Simulation summary

- AlGaP2 (space group R3m), at 6 GPa: r²SCAN m_h* (harmonic average over directions) 0.294 mₑ